crystal; symmetry; theory; magnetic moment per atom [μB/atom]
MgZnGe₂AsP₃; P1, triclinic; r2SCAN+rVV10; 0.00
BaSr2Fe2N4; P-1; r2SCAN; 0.00